Simulation summary

[r2SCAN+rVV10] amorphous Si3N4 with surface densities of 4.3 NH2 and 4.3 NH per nm², reaction N-H* + Hf(NMe2)4 → N-Hf(NMe2)3* + HNMe2 (Hf(NMe2)4 = tetrakis(dimethylamido)hafnium) at a full inhibitor layer of butylamine (bound by BuNH2 → C4H11N*; 1.7 per nm²), less one molecule per cell,, in-plane cell area 1.16 nm² (remark: one patch of a glass that a learned potential made; the slab has a lower form): reacting H-N distance at the transition state (shortest of 4) = 1.02 Å, reacting H-N distance at the transition state (longest of 4) = 3.04 Å, reacting Hf-N distance at the transition state (shorter of two) = 2.34 Å, reacting Hf-N distance at the transition state (longer of two) = 2.38 Å
[r2SCAN+rVV10] amorphous HfO2 with 6.7 OH per nm², reaction O-H* + HfCp(NMe2)3 → O-Hf(C5H5)(NMe2)2* + HNMe2 (HfCp(NMe2)3 = (cyclopentadienyl)tris(dimethylamido)hafnium) at a full inhibitor layer of bis(dimethylamino)dimethylsilane (bound by SiMe2(NMe2)2 + H* → SiC4H12N* + C2H7N; 1.7 per nm²), 1.19 nm² cell (remark: one patch of a glass that a learned potential made): reacting H-N distance at the transition state = 1.45 Å, reacting Hf-O distance at the transition state = 2.56 Å, reacting O-H distance at the transition state (shortest of 3) = 0.97 Å, reacting O-H distance at the transition state (longest of 3) = 2.07 Å, reacting Hf-N distance at the transition state = 2.28 Å
[r2SCAN+rVV10] a-Al2O3 (7.2 OH/nm²), reaction O-H* + Mo(NtBu)2(NMe2)2 → O-Mo(NtBu)2(NMe2)* + HNMe2 (Mo(NtBu)2(NMe2)2 = bis(tert-butylimido)bis(dimethylamido)molybdenum) at a full inhibitor layer of acetylacetone (enol) (bound by Hacac + OH* → C5H7O2* + H2O; 3.6 per nm²), in-plane cell area 1.11 nm² (remark: a surface atom is drawn up, over an unknown barrier; an unconfirmed saddle; one patch of a glass that a learned potential made; the slab has a lower form): reacting H-N distance at the transition state = 1.27 Å, reacting Mo-O distance at the transition state = 2.27 Å, reacting O-H distance at the transition state = 1.25 Å, reacting Mo-N distance at the transition state = 2.16 Å
[r2SCAN+rVV10] a-SiO2 (4.1 OH/nm²), reaction O-H* + Hf(NMe2)4 → O-Hf(NMe2)3* + HNMe2 (Hf(NMe2)4 = tetrakis(dimethylamido)hafnium) at a full inhibitor layer of butylphosphonic acid (bound by BuPO3H2 + OH* → PC4H10O3* + H2O; 3.4 per nm²), less one molecule per cell,, in-plane cell area 1.45 nm² (remark: an unconfirmed saddle; one patch of a glass that a learned potential made; the slab has a lower form): reacting H-N distance at the transition state = 1.03 Å, reacting Hf-O distance at the transition state = 3.10 Å, reacting O-H distance at the transition state = 1.95 Å, reacting Hf-N distance at the transition state = 2.31 Å
[r2SCAN+rVV10] bare Ru(0001), reaction [C6H5N]H* + Ta(NMe2)5 → [C6H5N]Ta(NMe2)4* + HNMe2 (Ta(NMe2)5 = pentakis(dimethylamido)tantalum) at a full inhibitor layer of aniline (bound by aniline → C6H6N* + ½ H2; 1.9 per nm²), less one molecule per cell,, 1.57 nm² cell: reacting H-N distance at the transition state (shorter of two) = 1.32 Å, reacting H-N distance at the transition state (longer of two) = 1.34 Å, reacting Ta-N distance at the transition state (shorter of two) = 2.32 Å, reacting Ta-N distance at the transition state (longer of two) = 2.37 Å